First-principles data

- trigonal Se: LDA calculated energy gap 0.20 eV [measured: band gap = 1.8 eV (298 K)]
- Hf2V2S3Se5, sheet, on the lattice of Hf2Sn2S3Se5: LDA calculated energy gap 0.00 eV
- ScZnAlO4 (R3m), -2.4% biaxial strain in the (0001) plane: HSE06 calculated energy gap 5.10 eV
- CaPdCl6 (R-3): RPBE calculated energy gap 0.97 eV
- WMo3S5Se3 (Pm), +2% uniaxial strain along [010]: PBE+rVV10L calculated energy gap 0.71 eV
- Al3P2As (Cc): HSE06@PBE calculated energy gap 2.24 eV
- MgSnSb2 (R3m): r²SCAN+D3(BJ) calculated energy gap 0.00 eV
- ordered Sn0.75Si0.25O2 (R-3), +2% uniaxial strain along [11-20]: vdW-DF-cx calculated energy gap 0.66 eV
- Zr3AlC2 (P63/mmc), on the lattice of Ti3AlC2: r²SCAN+rVV10 calculated energy gap 0.00 eV
- LaYNb2O8 (P2), +1.5% biaxial strain in the (100) plane, other dimensions held: HSE06@PBE calculated energy gap 5.37 eV
- LaYGeI2, 2D slab, -0.75% biaxial strain in its plane: PW91+SOC calculated energy gap 0.21 eV
- ordered GaSe0.75S0.25 (P3m1): r²SCAN+D3(BJ) calculated energy gap 1.37 eV